DFT results

At the r2SCAN+U+rVV10 level, TlGe2VBr8 (P-3) shows an energy above hull of 61 meV/atom, a density of 4.90 g/cm³ and a formation energy with spin-orbit coupling of -0.746 eV/atom.
At the r2SCAN+rVV10 level, Cd3Mn2Te5 (I-4m2) shows a largest spin moment within a sphere of 4.34 μB and a best other order less best altermagnet of -46 meV per magnetic atom.